PET-MAD-S 1.6 (machine-learned potential) predicts that HfZr2WCl12 (R-3m) has a lowest optical-branch frequency at the BZ center (negative for an imaginary mode) of -52.04 1/cm.
DFT (PBE) predicts that TiNbN₂ (R-3m, rhombohedral) has a density ρ of 6.875 g/cm³, a mean NN distance of 2.148 Å, a lattice constant a of 3.053 Å, a length of lattice vector c of 15.15 Å and an avg. NN distance at the Ti site (6 neighbors) of 2.127 Å.
DFT (PBE) gives DyFe₆Ga₆ (Immm, orthorhombic) an enthalpy of formation of -0.31 eV atom⁻¹.
PBE+D3(BJ) predicts that HfZrSnS₆ (P3m1, trigonal) (keeping the HfZrSnSe₆ lattice) has a mean NN distance of 2.594 Å and an avg. NN distance at the S site (3 neighbors) of 2.594 Å.